First-principles data

- La2PtCuSi4 [Amm2]: r2SCAN perceptual lightness L* 77, CIELAB a* -1, b* value 4, C* value in CIELAB color space 4
- Pd3Se2 [Cmcm]: r2SCAN perceptual lightness L* 81, CIELAB a* 1, b* value 13, C* value in CIELAB color space 13
- La3Al4Ge2 [C2/m]: r2SCAN perceptual lightness L* 74, CIELAB a* 3, b* value 3, C* value in CIELAB color space 4
- Ta2MoGa [P4/mmm]: r2SCAN perceptual lightness L* 78, CIELAB a* 2, b* value -1, C* value in CIELAB color space 2
- HfTa5Mn4 [P4/mmm]: r2SCAN perceptual lightness L* 80, CIELAB a* 0.00, b* value -1, C* value in CIELAB color space 1
- V2Rh6Ir [C2/m]: r2SCAN perceptual lightness L* 89, CIELAB a* 0.00, b* value 0.00, C* value in CIELAB color space 0.00
- Sc2PO [R-3m]: r2SCAN perceptual lightness L* 62, CIELAB a* 7, b* value -4, C* value in CIELAB color space 8
- Y2Cu2GeSi [P-6m2]: r2SCAN perceptual lightness L* 75, CIELAB a* 8, b* value 18, C* value in CIELAB color space 19
- CaY2Rh2 [P4/mbm]: r2SCAN perceptual lightness L* 76, CIELAB a* 4, b* value -1, C* value in CIELAB color space 4
- TlMo3Te3 [P63/m]: r2SCAN+rVV10 perceptual lightness L* 74, CIELAB a* 0.00, b* value -1, C* value in CIELAB color space 1
- BaAu4As2 [C2/m]: r2SCAN+rVV10 perceptual lightness L* 76, CIELAB a* -4, b* value 2, C* value in CIELAB color space 4
- Mo2Cr3C2 [C2/m]: r2SCAN perceptual lightness L* 81, CIELAB a* 1, b* value 1, C* value in CIELAB color space 2
- Rh3AgZn4 [P4/mmm]: r2SCAN perceptual lightness L* 80, CIELAB a* 0.00, b* value 5, C* value in CIELAB color space 5
- TiPt3Al [C2/c]: r2SCAN perceptual lightness L* 77, CIELAB a* 3, b* value 2, C* value in CIELAB color space 4
- Sc2NiRu5B2 [P4/mbm]: r2SCAN perceptual lightness L* 80, CIELAB a* 5, b* value 7, C* value in CIELAB color space 8
- Ca5Ag2Si2 [Cmce]: r2SCAN perceptual lightness L* 71, CIELAB a* 5, b* value -13, C* value in CIELAB color space 14
- Mg5HfPt6 [Cmmm]: r2SCAN perceptual lightness L* 82, CIELAB a* 2, b* value 4, C* value in CIELAB color space 5
- Pd9Bi2Te [P4/mmm]: r2SCAN perceptual lightness L* 84, CIELAB a* -1, b* value 3, C* value in CIELAB color space 3
- Ta2FeRh [P4/mmm]: r2SCAN perceptual lightness L* 77, CIELAB a* 1, b* value 0.00, C* value in CIELAB color space 1
- Pd6AgAu5 [Cmmm]: r2SCAN perceptual lightness L* 82, CIELAB a* 1, b* value 8, C* value in CIELAB color space 8
- Cu5In [P4/mmm]: r2SCAN perceptual lightness L* 85, CIELAB a* 1, b* value 14, C* value in CIELAB color space 14
- SrPd2Ag2Al [Cmmm]: r2SCAN perceptual lightness L* 83, CIELAB a* 4, b* value 7, C* value in CIELAB color space 8
- Ti4Rh3Zn [P4/mmm]: r2SCAN perceptual lightness L* 76, CIELAB a* -1, b* value 2, C* value in CIELAB color space 2
- In6Ga [C2/m]: r2SCAN perceptual lightness L* 94, CIELAB a* 0.00, b* value -1, C* value in CIELAB color space 1